Q: What does DD-PBE0 give for N_O in low-density a-InGaZnO₄ (5.24 g/cm³) (at an O site originally bonded to Zn at 1.86 Å, Zn at 1.89 Å, In at 2.05 Å) (remark: a learned potential made the glass; not checked against measurements, and a related check on crystals missed; a single hole may be bound too weakly; one site in one model)?
A: The effective U of the defect is 0.92 eV.